Calculated properties

- Be₂BrF₃ in C2: r2SCAN meta-GGA static dielectric constant ε0 in the Fröhlich polaron model 4.0
- Al₂CaC₂ in P3̄m1: r2SCAN meta-GGA static dielectric constant ε0 in the Fröhlich polaron model 17.6